DFT results

Within M06-SX, CsRb3RhO4 (space group Cm) (remark: doubtful: it includes the strain energy of another functional's geometry) is found to have a mixing enthalpy with respect to C2/m Cs4RhO4 and C2/m Rb4RhO4 of 7.016 meV per atom.